Calculations on an arsenic dopant on an oxygen site (As_O) in monoclinic HfO2 (O site type: 3 × Hf at mean 2.08 Å, spin polarization 0 μB at q = +1 and 1 μB at q = 0) with r2SCAN meta-GGA (remark: it has rearranged away from the named sites; a lower electronic state was found; one charge is never the lowest (negative U); the host also self-traps holes; such energies were too low in their lab check) yield a vertical photoluminescence energy for hole capture at charge 0 of 1.21 eV and a vertical photoionization energy for hole emission from charge state +1 of 4.43 eV.